Calculated properties

formula	space group	system	theory	near-Fermi-level density of states (DOS, window half-width ≈ 0.2 eV) [states/eV per atom]
CoAl2	Cmmm	at 5 GPa	LDA	0.410